Simulation summary

At the PBE level, intermetallic Ag3Au5Zn8 (Pm-3m) shows a formation energy referenced to the Pm-3m phases of AgZn and AuZn of -15.19 meV per atom.